Formula	Space group	System	Theory	Remark	Surface energy σ [J/m²]
ZnHg2S3	Cmc21	(100) surface plane, 6.0 Å film	rMS-RPBEl	doubtful: it includes the strain energy of another functional's geometry	0.1
InNiY2	P4/mmm	(110) surface plane, 4.8 Å film	MACE-MPA-0 (machine-learned potential)	-	0.8
CuCoTi2	P4mm	(110) surface plane, 6.4 Å film	EAM (force field)	-	1.6
PtLa6Se5	C2/m	(010) surface plane, 19.1 Å film	r2SCAN+SOC	doubtful: it includes the strain energy of another functional's geometry	0.8
Zn7Al	I4/mmm	(100) surface, 7.7 Å film	HISS	doubtful: it includes the strain energy of another functional's geometry	1.1
Pu3Ga	Pm-3m	(111) surface, 10.3 Å film	PET-OMat-S (machine-learned potential)	not the ground state	0.9
Ir3Rh	Pm-3m	(111) surface, 4.4 Å film	GGA-PBEsol	-	2.6
La2CoAg	P21/m	(010) surface, 8.9 Å film	r2SCAN+rVV10	-	0.8
Ru5CrSi4	P4/mmm	(101) surface plane, 8.5 Å film	PET-OMat-S (machine-learned potential)	not the ground state	2.5
Fe2Pd8Al	C2/m	(100) surface, 19.8 Å film	GAM	doubtful: it includes the strain energy of another functional's geometry	1.6
GaIn4As3Sb2	Cm	(010) surface plane, 8.7 Å film	HSE06 hybrid DFT	doubtful: it includes the strain energy of another functional's geometry	0.4
Al5Ni2PtCo2	P4/mmm	(110) surface plane, 4.0 Å film	r2SCAN meta-GGA	-	2.0
CrLaS3	Pnma	(001) surface plane, 6.5 Å film	GAM	doubtful: it includes the strain energy of another functional's geometry	0.6
HgAg2SI2	Cmc21	(100) surface plane, 13.6 Å film	GGA-PBEsol	-	0.2
ZrYGe	P4/nmm	(100) surface plane, 4.1 Å film	r2SCAN+SOC	doubtful: it includes the strain energy of another functional's geometry	1.5
ZrCo2Ge2	I4/mmm	(100) surface plane, 7.5 Å film	MACE-MPA-0 (machine-learned potential)	-	1.9
Zn3Cu2Sc2	C2/m	(100) surface plane, 4.2 Å film	HSE06 hybrid DFT	doubtful: it includes the strain energy of another functional's geometry	1.3
ScMnRh2	Fm-3m	(110) surface, 8.7 Å film	GGA-PBEsol	-	2.0
Nb4BSi	P4/mcc	(101) surface, 7.6 Å film	MACE-MPA-0 (machine-learned potential)	-	2.4
Bi2FeF8	C2/m	(001) surface plane, 8.8 Å film	HSE06 hybrid DFT	-	0.2
AlRu2P	Cmcm	(100) surface plane, 4.6 Å film	PET-MAD-S 1.6 (machine-learned potential)	-	2.3
PdRbCsS2	Imm2	(100) surface plane, 11.0 Å film	r2SCAN meta-GGA	-	0.7
MoZrN	P4/nmm	(101) surface plane, 11.8 Å film	PET-OMAD-S (machine-learned potential)	-	3.1
RuTi5	P4/mmm	(110) surface plane, 6.4 Å film	SevenNet-0 (machine-learned potential)	-	1.6